Computed values

N-decorated O vacancy near the interface of amorphous SiO₂ on amorphous InGaZnO₄ (interface model 2) (1.3 Å from interface 2 on the amorphous InGaZnO₄ side) was studied in DFT (r2SCAN) (remark: one site in one model; the glass itself may hold the carrier; includes a wider rearrangement of the stack; the same calculation in HSE06 missed its lab check), where its +3/+2 trap level above the valence band edge of amorphous InGaZnO₄ equals 0.71 eV and its +2/-1 trap level above the valence band edge of amorphous InGaZnO₄ equals 1.14 eV.